Simulation summary

crystal & system & theory & remark & d(Re–S) [Å] \\
\hline
gaseous ReS & name: rhenium monosulfide & ωB97X-D3(BJ) & a ground state's spin is unsure & 2.113 \\